DFT results

Q: What does r2SCAN+rVV10 give for K2OsBr2Cl4 (space group C2/m)?
A: The electron band mass is 7.40 mₑ.

Task: estimate the r2SCAN result for tetragonal Al3Pd12Sb (space group P4/mmm).
Answer: mean Bader atomic volume of palladium 16.7 Å³, mean Bader atomic volume of aluminum 7.4 Å³ and mean Bader atomic volume of antimony 16.7 Å³

Q: What does r2SCAN give for cubic BiMg3 (space group Pm-3m)?
A: The interband part of Im ε(ω) at a photon energy of 3 eV is 14 and the interband part of Im ε(ω) at a photon energy of 5 eV is 2.7.

Q: What does r2SCAN+rVV10 give for monoclinic Br5Li3Tl2 (space group C2/m)?
A: The ΔE_hull is 18 meV/atom, the atomization energy per atom is 3.10 eV/atom, the mass density is 5.12 g/cm3 and the SOC-corrected formation energy is -1.368 eV/atom.

Task: estimate the r2SCAN result for BaAg2AuZn (space group Imm2).
Answer: ΔE_f -0.3 eV/atom

Task: estimate the r2SCAN+U result for β-Cu3Fe4O24V6.
Answer: θ_CW -47 K

Task: estimate the r2SCAN result for Cu2TiAl (space group P63/mmc).
Answer: absorption cross section per unit volume of a small sphere in water from 400 to 700 nm 14 μm²/μm³ and absorption cross section per unit volume of a small sphere in water from 700 to 1350 nm 4.4 μm²/μm³

Task: estimate the r2SCAN result for monoclinic Ga2MnS2Se2 (space group C2).
Answer: effective electron mass at 13° to the c direction 0.96 mₑ, electron effective mass m* along a direction tilted 13° from the reciprocal axis a* 1.9 mₑ and electron m* (∥ b) 2.2 mₑ

Q: What does r2SCAN give for rhombohedral BaGaPdSn (space group R3m)?
A: The unscreened Drude ħω_p is 4.17 eV, the minimum unscreened plasma energy over polarizations is 2.93 eV, the ħω of the lowest plasmon is 10.99 eV, the plasmonic quality factor −ε_1/ε_2 at 633 nm is 0.15, the solar absorptance of an opaque sample is 48 % and the light transmittance τ_v of a 10 nm layer is 44 %.

Task: estimate the r2SCAN+U+rVV10 result for trigonal Br6CsMnTm (space group P312).
Answer: mean atomic volume 38 Å³/atom

Task: estimate the HSE06 result for half-Heusler AsCoTi.
Answer: theoretical lowest direct bandgap 2.70 eV and theoretical SOC-corrected band gap 1.74 eV

Q: What does r2SCAN give for orthorhombic CoSrZn (space group Imma)?
A: The absorption cross section per unit volume of a small sphere in water from 400 to 700 nm is 19 μm²/μm³ and the absorption cross section per unit volume of a small sphere in water from 700 to 1350 nm is 6.4 μm²/μm³.